Calculated properties

## Sr<sub>2</sub>HfSnO<sub>6</sub> (space group P4/mmm), input structure in space group P4mm
r2SCAN results
remark: doubtful: it includes the strain energy of another functional's geometry
energy relative to the P4/mmm structure: -0.43 meV/atom

## Cd2SSe (space group Cm), Cm order with 56% unlike pairs
PET-OMAD-S (machine-learned potential) results
energy relative to the Cm order with 44% unlike pairs: -1.536 meV/atom